* InAlO3 (R3c), (0001) biaxial strain, ε = +1%: DFT (PBE) unit cell dimension a 5.251 Å, length of lattice vector c 13.43 Å, density ρ 5.899 g cm⁻³, mean distance to the closest neighbouring atom 1.962 Å, shortest O–neighbor distance in the first coordination shell 1.917 Å, distance from oxygen to the furthest atom in its first coordination sphere 2.310 Å